First-principles data

Compound  Case  Theory  Remark  Result
Si (silicon)  Pt<sub>i</sub> center, total magnetic moment 1 μB for q = +1 and 0 μB for q = 0  HSE06 + one-dimensional multiphonon theory  from an extrapolated curve; such values missed their lab check badly, and real capture can be far faster  direct multiphonon hole capture cross-section at room temperature, charge state 0 2.1e-14 cm²; direct multiphonon hole capture cross-section at 450 K, charge state 0 1.6e-14 cm²; hole capture coefficient C<sub>p</sub> at room temperature by direct multiphonon capture, initial charge state 0 3.2e-07 cm³/s; thermal activation energy of σ<sub>p</sub> near 300 K, hole capture by the defect in charge state 0 -0.02 eV
missing oxygen atom in amorphous In-Al-Zn oxide with In, Al and Zn in the atomic ratio 3:1:2  site mean, E<sub>F</sub> set to the CBM, μ = ½E(O<sub>2</sub>)  DFT-r2SCAN  a learned potential made the glass; not checked against measurements; some of its traps are shallow in r2SCAN, and may ionise in a larger cell  formation energy of the defect in the 0 charge state 3.83 eV
hydroxylated wurtzite ZnO(0001) with 5.6 bridging OH/nm²  reaction O-Ga(NMe2)2* + H2O → O-Ga(NMe2)(OH)* + HNMe2 (co-reactant's ligand exchange; following O-H* + Ga(NMe2)3 → O-Ga(NMe2)2* + HNMe2; the grafted Ga is bonded to one O and one OH of the surface), surface cell area 1.08 nm²  RPBE//r2SCAN+rVV10  not checked against measurements; the polar slab has an unscreened field  adsorption energy before reaction (negative if bound) -0.67 eV; reaction energy after desorption of the gaseous product, relative to the separated reactants -0.58 eV; reaction energy from separated reactants to adsorbed products, before desorption 0.09 eV; ΔE<sub>des</sub> of the gaseous product -0.67 eV
the aqueous cleavage of the Si-Si bond of SiH(OSiH3)(SiH3)-SiH3 (a cluster model of silicon's native oxide) by HF with H3O⁺  3 further explicit waters, etchant at 1 mol/L, its parts already together, direct path with no adduct  PBE0-D3(BJ)/SMD//B3LYP-D4  this method missed its lab check  relative Gibbs energy of the pre-reactive complex (25 °C, separated reactants as zero) 29.2 kJ/mol; relative free energy of the TS (Si-F formation, Si-Si cleavage and 4 H transfers, separated reactants = 0, 25 °C) 129.8 kJ/mol; Gibbs free energy of the product complex relative to the separated reactants at 25 °C -58.3 kJ/mol